Relaxed structures from a DFT study of an adatom of Sc on free-standing monolayer 2H-MoSe2

They can include metastable forms and reference structures, such as a clean host or a free molecule. Learned potentials proposed many of the starting structures, and made any amorphous part.

A slab (Mo36ScSe72, charge +2, net moment 1 μB), relaxed in HSE06:
109
Lattice="19.6876 0 0 -9.8438 17.05 0 0 0 19" pbc="T T F"
Se 0 13.265 6.95
Se 0 1.882 7.041
Se 3.284 1.897 6.993
Se 6.561 1.9 6.965
Se 9.844 1.899 6.951
Se 13.127 1.9 6.965
Se 16.404 1.897 6.992
Se -1.644 4.724 6.983
Se 1.645 4.724 6.983
Se 4.924 4.733 6.966
Se 8.204 4.738 6.95
Se 11.484 4.738 6.95
Se 14.763 4.733 6.965
Se -3.284 7.574 6.955
Se 0 7.566 6.961
Se 3.284 7.574 6.955
Se 6.566 7.577 6.952
Se 9.844 7.578 6.952
Se 13.122 7.577 6.952
Se -4.927 10.42 6.956
Se -1.643 10.419 6.95
Se 1.644 10.418 6.95
Se 4.928 10.42 6.956
Se 8.208 10.42 6.968
Se 11.479 10.42 6.968
Se -6.577 13.263 6.985
Se -3.292 13.268 6.961
Se 3.293 13.268 6.961
Se 6.578 13.263 6.985
Se 9.844 13.261 7
Se -8.211 16.107 7.042
Se -4.931 16.115 6.983
Se -1.643 16.108 6.953
Se 1.643 16.108 6.953
Se 4.931 16.114 6.982
Se 8.212 16.107 7.042
Mo 6.572 0.005 8.618
Mo 9.844 0.004 8.603
Mo 13.116 0.005 8.618
Mo 4.931 2.848 8.633
Mo 8.207 2.847 8.607
Mo 11.481 2.847 8.607
Mo 14.757 2.848 8.632
Mo 0 5.679 8.627
Mo 3.289 5.689 8.619
Mo 6.568 5.685 8.608
Mo 9.844 5.684 8.603
Mo 13.12 5.685 8.607
Mo 16.399 5.689 8.619
Mo -1.643 8.524 8.605
Mo 1.643 8.524 8.605
Mo 4.925 8.523 8.605
Mo 8.205 8.52 8.609
Mo 11.483 8.52 8.609
Mo 14.763 8.523 8.605
Mo -3.284 11.366 8.605
Mo 0 11.367 8.599
Mo 3.284 11.366 8.605
Mo 6.562 11.358 8.621
Mo 9.844 11.355 8.636
Mo 13.126 11.357 8.621
Mo -4.927 14.211 8.627
Mo -1.641 14.212 8.604
Mo 1.641 14.212 8.604
Mo 4.927 14.211 8.627
Mo 0 -0.002 8.703
Mo 3.301 0.022 8.661
Mo 16.387 0.022 8.66
Mo 1.667 2.849 8.662
Mo 18.02 2.848 8.661
Mo 8.206 14.183 8.667
Mo 11.481 14.182 8.667
Se 3.317 1.918 10.308
Se 6.586 1.901 10.27
Se 9.844 1.897 10.257
Se 13.102 1.901 10.27
Se 16.371 1.917 10.308
Se -0.001 1.961 10.313
Se 8.21 4.74 10.258
Se 11.479 4.74 10.258
Se -1.658 4.771 10.284
Se 1.658 4.772 10.285
Se 4.938 4.754 10.271
Se 14.75 4.754 10.27
Se -3.285 7.59 10.261
Se 0 7.59 10.261
Se 3.285 7.59 10.261
Se 6.564 7.577 10.259
Se 9.844 7.57 10.259
Se 13.124 7.577 10.259
Se -4.913 10.409 10.262
Se -1.638 10.421 10.253
Se 1.638 10.422 10.253
Se 4.913 10.409 10.262
Se 8.196 10.396 10.273
Se 11.492 10.396 10.273
Se -6.537 13.227 10.288
Se 6.537 13.228 10.288
Se 9.844 13.218 10.31
Se -3.271 13.257 10.261
Se 0 13.26 10.252
Se 3.271 13.257 10.261
Se -8.138 16.07 10.316
Se -4.881 16.102 10.283
Se -1.627 16.102 10.26
Se 1.628 16.102 10.26
Se 4.882 16.102 10.283
Se 8.139 16.07 10.315
Sc -0.002 0.015 12.05

A slab (Mo36ScSe72, charge +1, net moment 2 μB), relaxed in HSE06:
109
Lattice="19.6876 0 0 -9.8438 17.05 0 0 0 19" pbc="T T F"
Se 0 1.896 6.994
Se 3.286 1.896 6.969
Se 6.562 1.897 6.964
Se 9.844 1.896 6.958
Se 13.126 1.897 6.964
Se 16.402 1.896 6.969
Se -1.644 4.738 6.967
Se 1.644 4.738 6.967
Se 4.924 4.734 6.964
Se 8.204 4.736 6.958
Se 11.484 4.736 6.958
Se 14.764 4.733 6.964
Se -3.283 7.577 6.958
Se 0 7.574 6.962
Se 3.283 7.577 6.958
Se 6.565 7.576 6.958
Se 9.844 7.576 6.958
Se 13.123 7.576 6.958
Se -4.923 10.417 6.958
Se -1.641 10.419 6.957
Se 1.642 10.419 6.957
Se 4.923 10.418 6.959
Se 8.206 10.418 6.965
Se 11.482 10.418 6.964
Se -6.562 13.257 6.967
Se -3.284 13.262 6.961
Se 0 13.261 6.957
Se 3.285 13.263 6.962
Se 6.563 13.257 6.967
Se 9.844 13.256 6.97
Se -8.201 16.101 6.994
Se -4.918 16.104 6.966
Se -1.639 16.104 6.958
Se 1.64 16.104 6.958
Se 4.919 16.104 6.968
Se 8.202 16.101 6.995
Mo 0 0 8.637
Mo 3.299 0.01 8.628
Mo 6.569 0.001 8.614
Mo 9.844 0.001 8.609
Mo 13.119 0.001 8.615
Mo 16.389 0.01 8.629
Mo 4.925 2.843 8.622
Mo 8.205 2.844 8.611
Mo 11.483 2.844 8.611
Mo 14.763 2.843 8.622
Mo 1.658 2.851 8.628
Mo 18.029 2.851 8.629
Mo -3.286 5.687 8.614
Mo 0 5.682 8.617
Mo 3.286 5.687 8.614
Mo 6.566 5.683 8.611
Mo 9.844 5.683 8.61
Mo 13.122 5.683 8.611
Mo -1.642 8.525 8.609
Mo 1.642 8.525 8.609
Mo 4.924 8.524 8.609
Mo 8.205 8.522 8.611
Mo 11.483 8.522 8.611
Mo 14.764 8.524 8.609
Mo -6.561 11.36 8.614
Mo -3.281 11.365 8.609
Mo 0 11.366 8.607
Mo 3.282 11.365 8.609
Mo 6.561 11.36 8.615
Mo 9.844 11.363 8.623
Mo -4.922 14.208 8.617
Mo -1.639 14.209 8.609
Mo 1.64 14.209 8.609
Mo 4.923 14.208 8.618
Mo 8.204 14.188 8.63
Mo 11.485 14.187 8.629
Se 0 1.932 10.281
Se 3.293 1.9 10.28
Se 6.573 1.896 10.266
Se 9.844 1.895 10.261
Se 13.115 1.896 10.266
Se 16.395 1.901 10.281
Se 4.929 4.743 10.266
Se 8.206 4.737 10.262
Se 11.482 4.737 10.262
Se 14.759 4.744 10.266
Se -1.651 4.756 10.271
Se 1.651 4.756 10.271
Se -3.284 7.584 10.262
Se 0 7.583 10.261
Se 3.284 7.583 10.262
Se 6.564 7.577 10.261
Se 9.844 7.574 10.262
Se 13.124 7.577 10.261
Se -4.917 10.414 10.262
Se -1.639 10.42 10.259
Se 1.64 10.42 10.259
Se 4.918 10.413 10.262
Se 8.2 10.409 10.266
Se 11.488 10.409 10.266
Se -6.549 13.241 10.271
Se 6.55 13.241 10.272
Se 9.844 13.247 10.281
Se -3.276 13.258 10.261
Se 0 13.259 10.259
Se 3.276 13.258 10.262
Se -8.169 16.083 10.28
Se -4.899 16.101 10.271
Se -1.634 16.101 10.262
Se 1.634 16.101 10.262
Se 4.899 16.101 10.271
Se 8.17 16.084 10.28
Sc 0.001 0 12.043

A slab (Mo36ScSe72, charge +1, net moment 2 μB), relaxed in HSE06:
109
Lattice="19.6876 0 0 -9.8438 17.05 0 0 0 19" pbc="T T F"
Se 6.561 1.889 7.137
Se 9.847 1.889 7.137
Se 4.919 4.734 7.134
Se 8.204 4.734 7.119
Se 11.49 4.734 7.134
Se 3.277 7.579 7.137
Se 6.562 7.579 7.119
Se 9.847 7.579 7.119
Se 13.132 7.579 7.137
Se -4.92 10.421 7.146
Se 1.64 10.421 7.145
Se 4.92 10.425 7.137
Se 8.205 10.425 7.134
Se 11.489 10.425 7.137
Se -1.64 16.102 7.146
Se 3.277 1.888 7.181
Se 13.132 1.888 7.18
Se 1.633 4.735 7.18
Se 14.775 4.735 7.18
Se -3.275 7.559 7.168
Se -0.004 7.559 7.168
Se -1.64 10.413 7.151
Se -6.575 13.276 7.169
Se -3.286 13.265 7.151
Se 0.007 13.265 7.151
Se 3.296 13.276 7.168
Se 6.561 13.27 7.181
Se 9.848 13.27 7.181
Se -4.94 16.108 7.169
Se 1.661 16.108 7.168
Se -0.013 1.887 7.312
Se 16.422 1.887 7.311
Se -1.639 4.682 7.255
Se -8.249 16.13 7.256
Se 4.97 16.13 7.256
Se 8.204 16.119 7.311
Mo 6.567 0.001 8.799
Mo 9.842 0.001 8.799
Mo 4.94 2.848 8.799
Mo 8.204 2.844 8.778
Mo 11.469 2.848 8.799
Mo 3.296 5.696 8.799
Mo 6.568 5.686 8.772
Mo 9.841 5.686 8.772
Mo 13.113 5.696 8.799
Mo -4.923 8.527 8.799
Mo -1.64 8.526 8.813
Mo 1.644 8.528 8.799
Mo 4.925 8.524 8.778
Mo 8.204 8.521 8.772
Mo 11.484 8.524 8.778
Mo 6.56 11.349 8.799
Mo 9.848 11.349 8.8
Mo -6.561 11.364 8.799
Mo -3.28 11.367 8.798
Mo 0.001 11.367 8.798
Mo 3.282 11.364 8.799
Mo -4.92 14.208 8.813
Mo -1.64 14.209 8.798
Mo 1.641 14.209 8.813
Mo 3.295 0.004 8.852
Mo 13.113 0.004 8.852
Mo 1.696 2.873 8.858
Mo 14.712 2.873 8.857
Mo 0.01 5.693 8.852
Mo 16.399 5.692 8.852
Mo 8.204 14.146 8.859
Mo 4.92 14.196 8.852
Mo 11.489 14.197 8.852
Mo 16.413 0.003 8.969
Mo 19.683 0.003 8.97
Mo -1.64 2.837 8.97
Se 6.584 1.901 10.443
Se 9.825 1.901 10.443
Se 8.204 4.743 10.423
Se 4.949 4.751 10.44
Se 11.46 4.751 10.44
Se 3.298 7.592 10.443
Se 6.569 7.575 10.423
Se 9.84 7.575 10.423
Se 13.111 7.592 10.443
Se -4.92 10.42 10.449
Se 1.641 10.42 10.449
Se 4.919 10.399 10.443
Se 8.204 10.39 10.44
Se 11.49 10.399 10.443
Se -1.64 16.103 10.449
Se 3.355 1.909 10.488
Se 13.053 1.909 10.488
Se -1.639 4.803 10.533
Se 1.691 4.792 10.488
Se 14.718 4.792 10.488
Se -3.29 7.608 10.473
Se 0.011 7.608 10.473
Se -1.639 10.428 10.453
Se -6.54 13.238 10.473
Se 3.261 13.238 10.473
Se 6.539 13.191 10.488
Se 9.869 13.191 10.488
Se -3.273 13.257 10.453
Se -0.006 13.258 10.453
Se -8.145 16.07 10.533
Se -4.89 16.096 10.473
Se 1.611 16.096 10.473
Se 4.866 16.07 10.532
Se 0.177 1.997 10.633
Se 16.23 1.998 10.633
Se 8.205 15.898 10.633
Sc 18.047 0.946 11.881

A slab (Mo36ScSe72, charge +1), relaxed in HSE06:
109
Lattice="19.6876 0 0 -9.8438 17.05 0 0 0 19" pbc="T T F"
Se 6.56 1.888 7.143
Se 9.846 1.888 7.143
Se 4.917 4.732 7.138
Se 8.203 4.732 7.123
Se 11.489 4.732 7.138
Se 3.274 7.577 7.138
Se 6.56 7.577 7.121
Se 9.846 7.577 7.121
Se 13.131 7.576 7.139
Se -4.921 10.421 7.149
Se 1.639 10.421 7.148
Se 4.917 10.422 7.139
Se 8.203 10.421 7.135
Se 11.489 10.422 7.139
Se 3.277 1.885 7.184
Se 13.129 1.886 7.185
Se 1.631 4.73 7.184
Se 14.774 4.729 7.185
Se -3.277 7.56 7.171
Se -0.006 7.56 7.171
Se -1.641 10.415 7.153
Se -6.577 13.277 7.173
Se -3.288 13.266 7.156
Se 0.006 13.266 7.156
Se 3.295 13.277 7.172
Se 6.559 13.267 7.186
Se 9.846 13.267 7.186
Se -4.941 16.108 7.174
Se -1.641 16.102 7.151
Se 1.659 16.108 7.174
Se -0.019 1.884 7.319
Se 16.424 1.885 7.319
Se -1.641 4.688 7.253
Se -8.254 16.134 7.265
Se 4.972 16.134 7.265
Se 8.203 16.108 7.307
Mo 6.565 0 8.805
Mo 9.841 0 8.806
Mo 4.937 2.847 8.805
Mo 8.203 2.843 8.784
Mo 11.469 2.847 8.805
Mo 3.292 5.694 8.802
Mo 6.566 5.685 8.775
Mo 9.84 5.685 8.775
Mo 13.113 5.694 8.803
Mo -1.641 8.528 8.815
Mo 1.644 8.527 8.801
Mo 4.922 8.522 8.78
Mo 8.203 8.518 8.774
Mo 11.483 8.522 8.781
Mo 14.762 8.527 8.801
Mo 6.559 11.344 8.802
Mo 9.847 11.344 8.802
Mo -6.563 11.364 8.802
Mo -3.282 11.367 8.802
Mo 0 11.367 8.801
Mo 3.281 11.364 8.802
Mo -4.923 14.208 8.818
Mo -1.641 14.209 8.804
Mo 1.641 14.208 8.818
Mo 3.296 0.007 8.857
Mo 13.109 0.008 8.857
Mo 1.695 2.87 8.86
Mo 14.71 2.87 8.862
Mo -3.287 5.692 8.855
Mo 0.005 5.692 8.855
Mo 8.202 14.141 8.867
Mo 4.919 14.195 8.857
Mo 11.486 14.195 8.857
Mo 16.432 -0.001 8.972
Mo -1.641 2.858 8.977
Mo 9.818 17.047 8.972
Se 6.582 1.901 10.448
Se 9.824 1.901 10.448
Se 8.203 4.742 10.428
Se 4.946 4.751 10.443
Se 11.46 4.751 10.444
Se 3.295 7.591 10.445
Se 6.567 7.574 10.426
Se 9.839 7.574 10.426
Se 13.11 7.591 10.446
Se 4.916 10.396 10.445
Se 8.203 10.386 10.443
Se 11.489 10.396 10.445
Se 3.352 1.91 10.495
Se 13.053 1.91 10.495
Se -1.641 4.816 10.541
Se 1.687 4.789 10.491
Se 14.719 4.79 10.491
Se -3.292 7.61 10.474
Se 0.01 7.61 10.474
Se -4.922 10.42 10.452
Se -1.641 10.428 10.456
Se 1.64 10.42 10.451
Se -6.543 13.238 10.478
Se 3.261 13.238 10.477
Se 6.533 13.183 10.492
Se 9.872 13.183 10.492
Se -3.275 13.257 10.457
Se -0.007 13.257 10.457
Se -8.154 16.075 10.534
Se -4.892 16.096 10.479
Se -1.641 16.102 10.456
Se 1.611 16.096 10.479
Se 4.872 16.075 10.533
Se 0.148 2.014 10.643
Se 16.256 2.015 10.642
Se 8.203 15.863 10.645
Sc 18.044 0.878 11.879

A slab (Mo36ScSe72, net moment 3 μB), relaxed in HSE06:
109
Lattice="19.6876 0 0 -9.8438 17.05 0 0 0 19" pbc="T T F"
Se 3.286 1.896 6.945
Se 6.561 1.895 6.943
Se 9.844 1.894 6.936
Se 13.128 1.895 6.943
Se 16.403 1.897 6.945
Se 1.641 4.733 6.95
Se 4.922 4.734 6.943
Se 8.204 4.736 6.935
Se 11.485 4.736 6.935
Se 14.766 4.734 6.943
Se -3.28 7.578 6.939
Se 0 7.574 6.943
Se 3.281 7.578 6.939
Se 6.563 7.577 6.937
Se 9.844 7.578 6.935
Se 13.125 7.577 6.937
Se -4.921 10.42 6.939
Se -1.64 10.419 6.939
Se 1.641 10.419 6.939
Se 4.922 10.42 6.939
Se 8.205 10.42 6.943
Se 11.483 10.42 6.943
Se -6.565 13.262 6.95
Se -3.284 13.263 6.943
Se 0 13.261 6.939
Se 3.285 13.263 6.943
Se 9.844 13.257 6.946
Se -4.924 16.104 6.95
Se -1.64 16.102 6.938
Se 1.641 16.102 6.938
Se 4.924 16.104 6.95
Se 0 1.881 6.985
Se -1.64 4.733 6.95
Se 6.566 13.262 6.95
Se -8.214 16.109 6.986
Se 8.215 16.109 6.985
Mo 3.299 0.022 8.608
Mo 6.569 0 8.592
Mo 9.844 0 8.587
Mo 13.119 0 8.592
Mo 16.389 0.022 8.607
Mo 1.669 2.845 8.607
Mo 4.924 2.843 8.598
Mo 8.206 2.844 8.587
Mo 11.483 2.843 8.587
Mo 14.765 2.842 8.598
Mo 18.019 2.844 8.608
Mo -3.285 5.688 8.592
Mo 0 5.685 8.6
Mo 3.285 5.688 8.592
Mo 6.566 5.684 8.588
Mo 9.844 5.683 8.585
Mo 13.122 5.684 8.588
Mo -4.922 8.524 8.588
Mo -1.64 8.526 8.59
Mo 1.641 8.526 8.59
Mo 4.923 8.524 8.588
Mo 8.204 8.522 8.588
Mo 11.484 8.522 8.588
Mo -6.559 11.361 8.593
Mo -3.28 11.366 8.59
Mo 0 11.366 8.589
Mo 3.28 11.366 8.59
Mo 6.56 11.361 8.593
Mo 9.844 11.364 8.599
Mo -4.92 14.207 8.6
Mo -1.639 14.207 8.59
Mo 1.64 14.207 8.59
Mo 4.921 14.207 8.6
Mo 8.214 14.183 8.608
Mo 11.475 14.182 8.608
Mo 0 0 8.65
Se 6.572 1.896 10.242
Se 9.844 1.895 10.237
Se 13.117 1.896 10.242
Se 4.929 4.743 10.242
Se 8.206 4.737 10.237
Se 11.482 4.737 10.237
Se 14.76 4.742 10.242
Se -1.651 4.752 10.249
Se 1.651 4.752 10.249
Se -3.283 7.582 10.24
Se 0 7.584 10.243
Se 3.284 7.582 10.24
Se 6.564 7.577 10.238
Se 9.844 7.574 10.237
Se 13.125 7.577 10.238
Se -4.918 10.415 10.24
Se -1.639 10.42 10.24
Se 1.64 10.42 10.24
Se 4.919 10.415 10.24
Se 8.201 10.41 10.242
Se 11.487 10.41 10.242
Se -6.553 13.244 10.25
Se 6.554 13.244 10.25
Se -3.275 13.258 10.243
Se 0 13.259 10.24
Se 3.276 13.258 10.243
Se -4.902 16.103 10.249
Se -1.635 16.102 10.24
Se 1.636 16.102 10.24
Se 4.903 16.103 10.249
Se -0.001 1.937 10.296
Se 3.297 1.903 10.27
Se 16.391 1.903 10.27
Se 9.844 13.243 10.27
Se -8.165 16.081 10.291
Se 8.165 16.082 10.293
Sc 0 0 12.065

A slab (Mo36ScSe72, net moment 1 μB), relaxed in HSE06:
109
Lattice="19.6876 0 0 -9.8438 17.05 0 0 0 19" pbc="T T F"
Se 3.278 1.89 7.217
Se 6.562 1.887 7.176
Se 9.851 1.887 7.177
Se 13.14 1.887 7.223
Se 1.632 4.729 7.218
Se 4.92 4.734 7.166
Se 8.207 4.732 7.157
Se 11.493 4.731 7.174
Se 14.78 4.727 7.223
Se -3.276 7.563 7.202
Se -0.008 7.56 7.2
Se 3.274 7.578 7.169
Se 6.562 7.578 7.154
Se 9.85 7.578 7.157
Se 13.136 7.576 7.177
Se -4.921 10.422 7.184
Se -1.642 10.415 7.187
Se 1.638 10.422 7.179
Se 4.918 10.426 7.169
Se 8.205 10.422 7.166
Se 11.491 10.424 7.176
Se -6.576 13.277 7.2
Se -3.289 13.266 7.19
Se 0.004 13.266 7.187
Se 3.293 13.278 7.2
Se 6.565 13.273 7.218
Se 9.847 13.267 7.217
Se -4.943 16.107 7.2
Se -1.642 16.101 7.183
Se 1.656 16.107 7.202
Se 0.007 1.901 7.312
Se -1.646 4.674 7.294
Se -8.276 16.144 7.304
Se 4.974 16.139 7.294
Se 8.202 16.095 7.313
Se 16.435 1.878 7.356
Mo 8.206 2.842 8.815
Mo 11.472 2.846 8.838
Mo 4.94 2.852 8.834
Mo 3.298 5.695 8.831
Mo 6.567 5.685 8.806
Mo 9.842 5.685 8.809
Mo 13.116 5.692 8.839
Mo -4.92 8.531 8.837
Mo -1.64 8.528 8.847
Mo 1.641 8.528 8.83
Mo 4.923 8.525 8.81
Mo 8.204 8.52 8.806
Mo 11.486 8.523 8.816
Mo 6.561 11.347 8.831
Mo 9.844 11.346 8.835
Mo -6.559 11.369 8.836
Mo -3.282 11.368 8.835
Mo -0.001 11.368 8.832
Mo 3.28 11.366 8.83
Mo -4.926 14.211 8.848
Mo -1.642 14.209 8.835
Mo 1.639 14.208 8.847
Mo -3.282 17.046 8.836
Mo -0.004 17.046 8.837
Mo 3.303 0.013 8.88
Mo 13.102 0.004 8.887
Mo 1.696 2.867 8.899
Mo 14.716 2.871 8.903
Mo 0.009 5.696 8.882
Mo 16.391 5.702 8.887
Mo 8.21 14.148 8.899
Mo 4.916 14.195 8.882
Mo 11.484 14.183 8.88
Mo 19.6 0.053 8.967
Mo -1.593 2.814 8.993
Mo 6.61 17.023 8.993
Se 3.359 1.905 10.522
Se 6.583 1.9 10.476
Se 9.827 1.898 10.479
Se 13.057 1.903 10.527
Se 8.204 4.741 10.458
Se 11.462 4.749 10.478
Se 1.688 4.796 10.517
Se 4.947 4.753 10.475
Se 14.725 4.791 10.527
Se -3.287 7.611 10.511
Se 0.009 7.606 10.505
Se 3.296 7.592 10.472
Se 6.567 7.576 10.455
Se 9.84 7.575 10.458
Se 13.114 7.591 10.479
Se -4.921 10.423 10.486
Se -1.64 10.428 10.487
Se 1.641 10.42 10.48
Se 4.917 10.4 10.472
Se 8.202 10.39 10.475
Se 11.49 10.4 10.476
Se -6.546 13.246 10.51
Se 3.262 13.24 10.505
Se 6.535 13.191 10.517
Se 9.874 13.189 10.522
Se -3.278 13.26 10.487
Se -0.007 13.257 10.487
Se -8.198 16.1 10.524
Se -4.901 16.096 10.51
Se -1.643 16.101 10.486
Se 1.609 16.091 10.511
Se -1.638 4.786 10.552
Se 4.88 16.076 10.552
Se 16.222 2 10.739
Se 0.202 2.054 10.74
Se 8.166 15.848 10.742
Sc 18.078 0.928 11.846

A slab (Mo36ScSe72, net moment 3 μB), relaxed in HSE06:
109
Lattice="19.6876 0 0 -9.8438 17.05 0 0 0 19" pbc="T T F"
Se 9.844 1.895 7.05
Se 8.203 4.736 7.049
Se 11.485 4.736 7.049
Se 9.844 7.579 7.049
Se 3.281 1.895 7.101
Se 6.557 1.897 7.066
Se 13.131 1.897 7.066
Se 16.407 1.895 7.101
Se -1.64 4.715 7.093
Se 1.64 4.715 7.093
Se 4.92 4.731 7.066
Se 14.767 4.731 7.066
Se -3.28 7.576 7.054
Se 0 7.565 7.064
Se 3.28 7.576 7.053
Se 6.563 7.578 7.051
Se 13.125 7.578 7.051
Se -4.924 10.422 7.054
Se -1.642 10.419 7.051
Se 1.642 10.419 7.051
Se 4.924 10.422 7.054
Se 8.207 10.424 7.067
Se 11.481 10.424 7.067
Se -6.581 13.272 7.092
Se -3.293 13.268 7.063
Se 0 13.263 7.051
Se 3.293 13.268 7.063
Se 6.582 13.273 7.092
Se 9.844 13.262 7.103
Se -4.941 16.114 7.092
Se -1.644 16.103 7.053
Se 1.644 16.103 7.053
Se 4.941 16.114 7.092
Se 0 1.852 7.203
Se -8.244 16.126 7.206
Se 8.245 16.126 7.206
Mo 6.576 0 8.716
Mo 9.844 0 8.7
Mo 13.112 0 8.716
Mo 4.931 2.848 8.734
Mo 8.208 2.845 8.703
Mo 11.48 2.845 8.703
Mo 14.756 2.848 8.734
Mo -3.288 5.696 8.717
Mo 0 5.686 8.735
Mo 3.288 5.696 8.717
Mo 6.568 5.686 8.703
Mo 9.844 5.684 8.698
Mo 13.12 5.686 8.704
Mo -4.921 8.526 8.701
Mo -1.641 8.527 8.705
Mo 1.641 8.527 8.705
Mo 4.921 8.526 8.701
Mo 8.203 8.519 8.704
Mo 11.485 8.519 8.704
Mo -6.555 11.355 8.718
Mo -3.28 11.366 8.705
Mo 0 11.367 8.7
Mo 3.28 11.366 8.705
Mo 6.556 11.355 8.717
Mo 9.844 11.355 8.735
Mo -4.921 14.208 8.734
Mo -1.639 14.209 8.704
Mo 1.639 14.209 8.704
Mo 4.921 14.208 8.734
Mo 3.316 0.041 8.77
Mo 16.371 0.042 8.769
Mo 1.692 2.852 8.77
Mo 17.996 2.851 8.771
Mo 8.22 14.157 8.771
Mo 11.468 14.157 8.771
Mo 0.001 0.007 8.914
Se 3.326 1.921 10.429
Se 6.587 1.898 10.366
Se 9.844 1.895 10.351
Se 13.101 1.898 10.366
Se 16.362 1.921 10.429
Se 8.209 4.739 10.351
Se 11.479 4.739 10.351
Se -1.663 4.778 10.386
Se 1.664 4.778 10.386
Se 4.937 4.756 10.367
Se 14.751 4.756 10.367
Se -3.284 7.592 10.359
Se 0 7.595 10.364
Se 3.285 7.592 10.358
Se 6.563 7.578 10.352
Se 9.844 7.572 10.351
Se 13.125 7.578 10.352
Se -4.911 10.41 10.359
Se -1.638 10.422 10.352
Se 1.638 10.422 10.352
Se 4.911 10.41 10.358
Se 8.194 10.397 10.367
Se 11.494 10.397 10.367
Se -6.537 13.221 10.387
Se 6.537 13.221 10.387
Se 9.844 13.209 10.429
Se -3.267 13.254 10.363
Se 0 13.259 10.352
Se 3.268 13.254 10.363
Se -4.874 16.103 10.386
Se -1.627 16.099 10.358
Se 1.627 16.099 10.358
Se 4.874 16.102 10.386
Se -8.05 16.016 10.549
Se 8.051 16.017 10.548
Se 0 2.074 10.558
Sc 0 0.003 11.951

A slab (Mo36ScSe72, net moment 1 μB), relaxed in HSE06:
109
Lattice="19.6876 0 0 -9.8438 17.05 0 0 0 19" pbc="T T F"
Se 3.28 1.885 6.939
Se 6.558 1.894 6.912
Se 9.836 1.895 6.903
Se 13.111 1.895 6.914
Se 16.384 1.913 6.933
Se -1.648 4.732 6.922
Se 1.638 4.711 6.933
Se 4.918 4.73 6.916
Se 8.198 4.739 6.903
Se 11.477 4.74 6.903
Se 14.757 4.743 6.914
Se -3.282 7.578 6.906
Se 0.001 7.564 6.916
Se 3.281 7.573 6.909
Se 6.561 7.581 6.905
Se 9.84 7.584 6.904
Se 13.12 7.584 6.904
Se -4.919 10.418 6.906
Se -1.638 10.415 6.905
Se 1.644 10.416 6.906
Se 4.927 10.425 6.909
Se 8.207 10.431 6.918
Se 11.482 10.426 6.913
Se -6.561 13.257 6.932
Se -3.28 13.259 6.91
Se 0.002 13.257 6.904
Se 3.29 13.265 6.916
Se 6.582 13.282 6.932
Se 9.849 13.276 6.941
Se -8.167 16.085 6.938
Se -4.915 16.101 6.929
Se -1.639 16.098 6.904
Se 1.634 16.1 6.905
Se 4.907 16.107 6.91
Se -0.018 1.858 7.004
Se 8.226 16.156 7.015
Mo 3.307 -0.002 8.598
Mo 6.58 -0.001 8.564
Mo 16.308 0.041 8.594
Mo 1.667 2.835 8.601
Mo 4.929 2.839 8.574
Mo 8.2 2.845 8.556
Mo 11.469 2.847 8.555
Mo 14.735 2.855 8.572
Mo 17.979 2.876 8.597
Mo -3.286 5.695 8.566
Mo -0.005 5.675 8.576
Mo 3.283 5.685 8.567
Mo 6.562 5.687 8.557
Mo 9.838 5.688 8.552
Mo 13.113 5.693 8.555
Mo -4.923 8.526 8.555
Mo -1.642 8.524 8.558
Mo 1.643 8.523 8.558
Mo 4.923 8.526 8.557
Mo 8.201 8.527 8.557
Mo 11.48 8.528 8.557
Mo -6.555 11.352 8.565
Mo -3.277 11.362 8.557
Mo 0.003 11.363 8.554
Mo 3.282 11.364 8.558
Mo 6.561 11.37 8.567
Mo 9.85 11.367 8.575
Mo -8.191 14.193 8.601
Mo -4.909 14.201 8.574
Mo -1.636 14.204 8.557
Mo 1.637 14.208 8.557
Mo 4.923 14.218 8.575
Mo 8.217 14.193 8.601
Mo -0.005 17.048 8.555
Mo 3.26 17.044 8.565
Mo -9.711 16.993 8.654
Se 6.577 1.896 10.215
Se 9.836 1.896 10.205
Se 13.093 1.898 10.212
Se 16.347 1.931 10.248
Se 4.93 4.743 10.214
Se 8.203 4.74 10.205
Se 11.474 4.742 10.204
Se -1.659 4.769 10.237
Se 1.65 4.751 10.227
Se 14.745 4.756 10.212
Se -3.286 7.588 10.211
Se 0.001 7.582 10.211
Se 3.284 7.583 10.21
Se 6.562 7.58 10.207
Se 9.84 7.578 10.205
Se 13.12 7.582 10.206
Se -4.911 10.41 10.211
Se -1.635 10.417 10.207
Se 1.641 10.418 10.207
Se 4.919 10.417 10.21
Se 8.2 10.414 10.214
Se 11.49 10.408 10.217
Se -6.532 13.226 10.227
Se -3.265 13.25 10.214
Se 0.002 13.255 10.207
Se 3.275 13.257 10.209
Se 6.553 13.251 10.227
Se -4.874 16.094 10.227
Se -1.629 16.096 10.211
Se 1.623 16.098 10.211
Se 4.869 16.098 10.246
Se 8.15 16.111 10.236
Se -0.016 1.944 10.253
Se 3.31 1.899 10.251
Se 9.85 13.242 10.252
Se -8.084 16.039 10.329
Sc -9.809 17.015 12.097
